{"compound": "rhombohedral Ir3O14Pb4Ti", "space_group": "R-3m", "method": "r2SCAN", "shear modulus of elasticity [GPa]": 90, "modulus of elasticity [GPa]": 229}